With HSE06-D3//r²SCAN+rVV10, we obtain for Ni(PF₃)₄/α-cristobalite SiO₂(101), single-silanol density 4.9 nm⁻² (0.61 intact molecules per nm²) (remark: the same calculation in r2SCAN+rVV10 missed its lab check) an adsorption energy E_ads (negative = exothermic) of -0.75 eV.
Calculations on Si(100)-(2×1) with one OH and one H on each dimer (OH all on the same side of the row) and adsorbed CF₃ (0.85 intact molecules per nm²) with HSE06-D3//r²SCAN+rVV10 (remark: not checked against measurements; at best metastable, as a reacted form is lower in r2SCAN+rVV10; a bond of the surface opens) yield an adsorption energy E_ads (negative = exothermic) of -0.83 eV.
Calculations on SiH₂ adsorbate on a bare m-HfO₂(-111) slab (0.76 intact molecules per nm²) with rev-vdW-DF2//r²SCAN+rVV10 (remark: not checked against measurements; a bond of the surface opens) yield an adsorption energy E_ads (negative = exothermic) of -1.65 eV.
Calculations on CH₄ adsorbed on the hydroxylated (0001) surface of α-Al₂O₃, with 15.3 bridging OH groups per nm² (0.73 intact molecules per nm²) with RPBE-D3//r²SCAN+rVV10 (remark: not checked against measurements) yield an adsorption energy E_ads (negative = exothermic) of -0.20 eV.